Computed values

Ta$_2$Zr$_3$C$_5$ [C2/m] by DFT (PBEsol) -> frequency of the lowest Γ-point optical mode (negative values denote imaginary frequencies) 126.5 cm-1
gurimite (barium orthovanadate), substitutional Rb on the Ba site (Rb$_{\mathrm{Ba}}$) (6-fold site), substituted fraction x = 1/6 by OFR2 -> total spin moment m$_s$ of the cell 1 Bohr magnetons, largest on-site spin moment 0.247 Bohr magnetons
MoW$_3$ [P4/mmm], neutral O interstitial (O$_{\mathrm{i}}$), 32 atoms per supercell, pure elements as reference by r2SCAN+D3(BJ)-ATM -> formation enthalpy 0.50 eV
BiSrK [P6$_3$/mmc], (10$\bar{1}$0) surface, 20.4 Å thin film by DFT (PBEsol) -> surface energy per unit area 0.81 J/m^2
In$_2$Pd$_3$As [Cmc2$_1$], (010) surface, 10.2 Å thin film by DFT (PBEsol) -> DOS within ~0.2 eV of E$_F$ 0.539 states/eV per atom
TaWReS6 [Cm] by HSE06+D3(BJ) -> calculated bandgap 1.12 eV
Al$_2$Pd [Fm$\bar{3}$m], (110) surface, 6.2 Å thin film by DFT (PBEsol) -> surface energy per unit area 1.46 J/m^2
La$_8$P$_3$NS$_3$ [R$\bar{3}$m], substitutional Se on the P site (Se$_{\mathrm{P}}$), substituted fraction x = 1/6 by DFT (r2SCAN) -> ΔE$_{sub}$ -0.83 eV